Simulation summary

Calculations on rhombohedral Zr-Ni-In compound ZrNi<sub>9</sub>In<sub>2</sub> (space group R-3m) with r²SCAN yield an average Bader volume of Zr of 13.6 Å³, an average Bader volume of Ni of 12.2 Å³ and an average Bader volume of In of 16.0 Å³.
Calculations on hexagonal Ca<sub>3</sub>AgAl<sub>3</sub>Ge<sub>2</sub> (calcium silver aluminum germanide) (space group P-62m) with r²SCAN yield a mean imaginary dielectric constant ε₂ due to interband transitions at wavelengths of 800 to 2500 nm of 22.
Calculations on cubic SrMn<sub>7</sub>O<sub>12</sub> (strontium manganese oxide) (space group Im-3) with r²SCAN+U yield an unscreened Drude plasma frequency ħω_p of 2.81 eV, a solar absorptance α<sub>s</sub> (opaque) of 71 %, a daylight transmittance of a 10 nm film of 73 % and a mean imaginary dielectric constant ε₂ due to interband transitions at wavelengths of 800 to 2500 nm of 6.3.
Calculations on AgCdVO4 (space group Pnma) with r²SCAN yield a hole effective mass along [010] of 1.4 m0, an effective mass of holes in the c direction of 7.4 m0 and an a-axis hole mass m<sub>h</sub>,a of 8.9 m0.
With r²SCAN, we obtain for orthorhombic GaAgSeS (space group I2<sub>1</sub>2<sub>1</sub>2<sub>1</sub>) a shear modulus μ of 16.8 GPa, a tensile modulus of 46.1 GPa, a Poisson's ratio σ of 0.37, a crystal density of 5.19 g/cm^3, a bulk modulus B of 60.4 GPa and a universal anisotropy index (5G_V/G<sub>R</sub> + K<sub>V</sub>/K<sub>R</sub> − 6) of 0.90.
Calculations on triclinic SrCuMgP<sub>2</sub>O<sub>8</sub> (space group P-1) with r²SCAN shifted to the HSE06 gap yield an energy at which direct absorption first reaches 1 per micrometre of 4.39 eV, a theoretical blueshift of the absorption onset from the bandgap of 0.06 eV, an energy at which direct absorption first reaches 10 per micrometre of 5.52 eV, an α<sub>dir</sub>(589 nm) of 0.00 per μm and a theoretical maximum power conversion efficiency of a 0.5 μm thick solar cell from direct absorption of 0.0 %.
Calculations on triclinic CsPO<sub>2</sub>S (space group P-1) with r²SCAN+SOC yield a VB spin splitting of 0.00 meV, a spin-splitting parameter α of the valence band of 0.00 eV Å, a spin-orbit-induced spin splitting in the conduction band of 0.00 meV and a coefficient α of the linear-in-k spin splitting in the conduction band of 0.00 eV Å.
With r²SCAN, we obtain for La4Os6O19 (space group I23) a La 5d PDOS at E<sub>F</sub> (states/eV/La atom) of 0.005, a La 4f PDOS at E<sub>F</sub> (states/eV/La atom) of 0.002, an Os 5d PDOS at E<sub>F</sub> (states/eV/Os atom) of 0.097 and an O 2p PDOS at E<sub>F</sub> (states/eV/O atom) of 0.012.
With r²SCAN, we obtain for monoclinic Mg<sub>4</sub>RhGe (magnesium rhodium germanide) (space group C2/c) a resistivity–mean free path product along the worst axis of 27.6 ×10⁻¹⁶ Ω m².
Calculations on trigonal RbCsSeS (space group P3m1) with r²SCAN+rVV10 yield a theoretical minimum direct energy gap of 1.82 eV.
With r²SCAN+rVV10, we obtain for C13H19NO (space group Cc) a closest H–O contact distance of 0.97 Å, a closest C–H contact distance of 1.08 Å, a closest C–N contact distance of 1.15 Å, a nearest-neighbour C–C distance of 1.33 Å and a closest C–O contact distance of 1.43 Å.
With r²SCAN, we obtain for Sr2PtRhN2 (space group Pmmm) a L* value of 66, a CIELAB a* of 12, a CIELAB b* of -2 and a metric chroma C*<sub>ab</sub> of 12.